Simulation summary

binary-encounter-Bethe (BEB) theory on Hartree-Fock orbitals with an ωB97M-V threshold gives gaseous Rh(MeCp)(CO)2 (name: dicarbonyl(methylcyclopentadienyl)rhodium) (remark: not checked against measurements; Hartree-Fock's electronic state may differ from DFT's) a 50 eV total electron ionisation (EI) cross-section of 20.9 Å², a 70 eV total electron ionisation (EI) cross-section of 22.6 Å², a 100 eV total electron ionisation (EI) cross-section of 22.6 Å², a 200 eV total electron ionisation (EI) cross-section of 18.6 Å², a 500 eV total electron ionisation (EI) cross-section of 11.3 Å² and a 1000 eV total electron ionisation (EI) cross-section of 6.93 Å².